{"compound": "C28H34", "space_group": "P-1", "method": "r2SCAN+rVV10 shifted to the HSE06 gap", "photon energy hν at the 1 per micron onset of direct absorption [eV]": 3.92, "theoretical offset of the absorption onset above the band gap [eV]": 0.06, "photon energy hν at the 10 per micron onset of direct absorption [eV]": 3.92, "absorption coefficient at 589 nm from direct transitions [per μm]": 0.00, "photovoltaic efficiency limit of a 0.5 μm film from direct optical transitions [%]": 0.1}
{"compound": "NaLiCoCl4", "space_group": "C2", "method": "r2SCAN+U+rVV10 shifted to the HSE06 gap", "photon energy hν at the 1 per micron onset of direct absorption [eV]": 4.66, "theoretical offset of the absorption onset above the band gap [eV]": 0.16, "photon energy hν at the 10 per micron onset of direct absorption [eV]": 5.43, "absorption coefficient at 589 nm from direct transitions [per μm]": 0.00, "photovoltaic efficiency limit of a 0.5 μm film from direct optical transitions [%]": 0.0}
{"compound": "C2H9Cl2NNiO4", "space_group": "P2_1", "method": "r2SCAN+U+rVV10 shifted to the HSE06 gap", "photon energy hν at the 1 per micron onset of direct absorption [eV]": 5.55, "theoretical offset of the absorption onset above the band gap [eV]": 0.36, "photon energy hν at the 10 per micron onset of direct absorption [eV]": 6.01, "absorption coefficient at 589 nm from direct transitions [per μm]": 0.00, "photovoltaic efficiency limit of a 0.5 μm film from direct optical transitions [%]": 0.0}
{"compound": "BaAsO2Cl", "space_group": "Cmcm", "method": "r2SCAN shifted to the HSE06 gap", "photon energy hν at the 1 per micron onset of direct absorption [eV]": 4.50, "theoretical offset of the absorption onset above the band gap [eV]": 0.29, "photon energy hν at the 10 per micron onset of direct absorption [eV]": 5.83, "absorption coefficient at 589 nm from direct transitions [per μm]": 0.00, "photovoltaic efficiency limit of a 0.5 μm film from direct optical transitions [%]": 0.0}
{"compound": "RbH2PO3Se", "space_group": "Cm", "method": "r2SCAN shifted to the HSE06 gap", "photon energy hν at the 1 per micron onset of direct absorption [eV]": 5.22, "theoretical offset of the absorption onset above the band gap [eV]": 0.11, "photon energy hν at the 10 per micron onset of direct absorption [eV]": 6.30, "absorption coefficient at 589 nm from direct transitions [per μm]": 0.00, "photovoltaic efficiency limit of a 0.5 μm film from direct optical transitions [%]": 0.0}
{"compound": "FrTaB2O6", "space_group": "Pmn2_1", "method": "r2SCAN shifted to the HSE06 gap", "photon energy hν at the 1 per micron onset of direct absorption [eV]": 5.59, "theoretical offset of the absorption onset above the band gap [eV]": 0.63, "photon energy hν at the 10 per micron onset of direct absorption [eV]": 5.82, "absorption coefficient at 589 nm from direct transitions [per μm]": 0.00, "photovoltaic efficiency limit of a 0.5 μm film from direct optical transitions [%]": 0.0}
{"compound": "VSb2F8", "space_group": "C2/c", "method": "r2SCAN+U shifted to the HSE06 gap", "photon energy hν at the 1 per micron onset of direct absorption [eV]": 3.13, "theoretical offset of the absorption onset above the band gap [eV]": 0.37, "photon energy hν at the 10 per micron onset of direct absorption [eV]": 6.48, "absorption coefficient at 589 nm from direct transitions [per μm]": 0.00, "photovoltaic efficiency limit of a 0.5 μm film from direct optical transitions [%]": 2.5}
{"compound": "HoIBr2", "space_group": "C2/m", "method": "r2SCAN+rVV10 shifted to the HSE06 gap", "remark": "4f levels left out", "photon energy hν at the 1 per micron onset of direct absorption [eV]": 4.57, "theoretical offset of the absorption onset above the band gap [eV]": 0.37, "photon energy hν at the 10 per micron onset of direct absorption [eV]": 4.71, "absorption coefficient at 589 nm from direct transitions [per μm]": 0.00, "photovoltaic efficiency limit of a 0.5 μm film from direct optical transitions [%]": 0.0}
{"compound": "CrSi4O10", "space_group": "P-1", "method": "r2SCAN+U shifted to the HSE06 gap", "photon energy hν at the 1 per micron onset of direct absorption [eV]": 3.75, "theoretical offset of the absorption onset above the band gap [eV]": 0.03, "photon energy hν at the 10 per micron onset of direct absorption [eV]": 5.18, "absorption coefficient at 589 nm from direct transitions [per μm]": 0.00, "photovoltaic efficiency limit of a 0.5 μm film from direct optical transitions [%]": 0.3}
{"compound": "C13H12Cl2O5", "space_group": "P2_1", "method": "r2SCAN+rVV10 shifted to the HSE06 gap", "photon energy hν at the 1 per micron onset of direct absorption [eV]": 4.00, "theoretical offset of the absorption onset above the band gap [eV]": 0.16, "photon energy hν at the 10 per micron onset of direct absorption [eV]": 4.04, "absorption coefficient at 589 nm from direct transitions [per μm]": 0.00, "photovoltaic efficiency limit of a 0.5 μm film from direct optical transitions [%]": 0.0}
{"compound": "FrKH2", "space_group": "R-3m", "method": "r2SCAN+rVV10 shifted to the HSE06 gap", "photon energy hν at the 1 per micron onset of direct absorption [eV]": 3.13, "theoretical offset of the absorption onset above the band gap [eV]": 0.07, "photon energy hν at the 10 per micron onset of direct absorption [eV]": 3.74, "absorption coefficient at 589 nm from direct transitions [per μm]": 0.00, "photovoltaic efficiency limit of a 0.5 μm film from direct optical transitions [%]": 3.3}
{"compound": "Cs3AgCr2O8", "space_group": "P-3m1", "method": "r2SCAN shifted to the HSE06 gap", "photon energy hν at the 1 per micron onset of direct absorption [eV]": 4.20, "theoretical offset of the absorption onset above the band gap [eV]": 0.05, "photon energy hν at the 10 per micron onset of direct absorption [eV]": 4.28, "absorption coefficient at 589 nm from direct transitions [per μm]": 0.00, "photovoltaic efficiency limit of a 0.5 μm film from direct optical transitions [%]": 0.0}
{"compound": "Sr3MnTa2O9", "space_group": "P-3m1", "method": "r2SCAN+U shifted to the HSE06 gap", "photon energy hν at the 1 per micron onset of direct absorption [eV]": 4.09, "theoretical offset of the absorption onset above the band gap [eV]": 1.16, "photon energy hν at the 10 per micron onset of direct absorption [eV]": 5.03, "absorption coefficient at 589 nm from direct transitions [per μm]": 0.00, "photovoltaic efficiency limit of a 0.5 μm film from direct optical transitions [%]": 1.1}
{"compound": "C21H17ClFN3O2", "space_group": "P1", "method": "r2SCAN+rVV10 shifted to the HSE06 gap", "photon energy hν at the 1 per micron onset of direct absorption [eV]": 4.44, "theoretical offset of the absorption onset above the band gap [eV]": 0.03, "photon energy hν at the 10 per micron onset of direct absorption [eV]": 4.48, "absorption coefficient at 589 nm from direct transitions [per μm]": 0.00, "photovoltaic efficiency limit of a 0.5 μm film from direct optical transitions [%]": 0.0}
{"compound": "Fr2NaCoH6", "space_group": "P-3m1", "method": "r2SCAN shifted to the HSE06 gap", "photon energy hν at the 1 per micron onset of direct absorption [eV]": 4.20, "theoretical offset of the absorption onset above the band gap [eV]": 0.30, "photon energy hν at the 10 per micron onset of direct absorption [eV]": 5.81, "absorption coefficient at 589 nm from direct transitions [per μm]": 0.00, "photovoltaic efficiency limit of a 0.5 μm film from direct optical transitions [%]": 0.0}
{"compound": "C30H18N6", "space_group": "P-1", "method": "r2SCAN+rVV10 shifted to the HSE06 gap", "photon energy hν at the 1 per micron onset of direct absorption [eV]": 2.85, "theoretical offset of the absorption onset above the band gap [eV]": 0.00, "photon energy hν at the 10 per micron onset of direct absorption [eV]": 2.90, "absorption coefficient at 589 nm from direct transitions [per μm]": 0.00, "photovoltaic efficiency limit of a 0.5 μm film from direct optical transitions [%]": 5.4}